First-principles data

According to DFT (r2SCAN), In2CuO4 (P4/ncc) (on the lattice of Bi2CuO4) has a calculated band gap of 0.41 eV.

According to hybrid DFT (HSE06), Bi2O2S (bismuth oxysulfide) (Pnnm) has a calculated band gap of 1.60 eV.

At the DFT (r2SCAN) level, Sr2RuAlO6 (Fm-3m) (remark: not the ground state) shows a calculated band gap of 0.55 eV.

At the r2SCANh level, InAlPAs (Pmm2) shows a calculated band gap of 1.95 eV.

According to HSE03, RbSiH2 (C2) (+2% biaxial strain in the (100) plane, other dimensions held) has a calculated band gap of 2.64 eV.

According to hybrid DFT (HSE06), ZrRh (Pnma) has a calculated band gap of 0.00 eV. In the lab, ZrRh (phase not stated) shows a band gap of 0 eV (a metal, no gap).

According to hybrid DFT (HSE06), Mg2Zn3S3Se2 (R3m) has a calculated band gap of 2.92 eV.

At the hybrid DFT (HSE06) level, Cs2SnCl2Br2 (I4/mmm) shows a calculated band gap of 2.09 eV.